Calculated properties

compound; system; method; remark; log10 of the net rate per site in s⁻¹ at 150 °C, for this reaction in the absence of competing ones; log10 of the net rate per site in s⁻¹ at 250 °C, for this reaction in the absence of competing ones; log10 of the net rate per site in s⁻¹ at 350 °C, for this reaction in the absence of competing ones
amorphous SiO2 with 4.1 OH per 100 Å² of surface; "reaction O-H* + Ta(NMe2)5 → O-Ta(NMe2)4* + HNMe2 (Ta(NMe2)5 = pentakis(dimethylamido)tantalum) at a full inhibitor layer of bis(dimethylamino)dimethylsilane (bound by SiMe2(NMe2)2 + H* → SiC4H12N* + C2H7N; 2.1 per nm²), 1.45 nm² cell, gas at 10 Pa"; transition-state theory on rev-vdW-DF2//r2SCAN+rVV10; "not checked against measurements; an unconfirmed saddle; one patch of a glass that a learned potential made; the slab has a lower form; with estimated vibrations"; -15.8; -13.9; -12.6